NbTi3O8 (niobium titanium oxide) (Cmmm, No. 65), N substituting for O (N(O)) (site 2 of 3), 6.25% N | PBEsol | average DOS within approximately ±0.4 eV of the Fermi level: 0.403 states/eV per atom
HfSi8TaTi4Zr2 (Cm, No. 8) | PET-OMat-S (machine-learned potential) | formation enthalpy: -0.8 eV/atom
SrZrNi4P4 (C2/m), neutral P vacancy (site 1 of 2), 30-atom cell | PBEsol | average outward displacement of the defect's nearest neighbors: 0.100 Å | largest displacement magnitude among host-lattice atoms: 0.366 Å
Si3CGe2 (P3m1), neutral C interstitial, 24-atom cell, from the pure elements | PBE (remark: doubtful: it includes the strain energy of another functional's geometry) | formation energy E_f: 1.4 eV
InGa2P3 (indium gallium phosphide) (P3m1, No. 156), neutral vacant P site (Va(P)) (next to 1 Ga and 3 In), 24-atom cell | PBEsol (remark: doubtful: the moment doesn't fit the electron count, so bands are partly filled on this k-mesh) | cell spin magnetic moment: 0.776 Bohr magnetons | largest atomic spin magnetic moment: 0.085 Bohr magnetons
intermetallic CoFe(11-20) slab (R-3m, No. 166), 6.2 Å film | PBEsol | average nearest-neighbor distance: 2.397 Å | film thickness t from the outermost nuclear positions: 4.952 Å | closest atom–atom distance: 2.333 Å
ordered Zn0.5Cd0.5Te (P-4m2, No. 115) | r2SCAN | bulk modulus B0: 45 GPa
TiMoSe4 (P-6m2), S substituting for Se (next to 3 Mo), 1 in 16 | PBE+D3(BJ) | substitution energy E_sub: -0.4 eV